DFT results

HgS in #152 by PET-OMAD-S (machine-learned potential) (remark: doubtful: it includes the strain energy of another functional's geometry) -> energy relative to the P3221 structure 112.1 meV/atom